Lu3Au3Sb4 (I-43d): theory against experiment

Lattice constant a. Calculations give 9.792 Å with r²SCAN and 9.795 Å with HSE06. Experiment gives 9.723 Å (Au3Y3Sb4 type).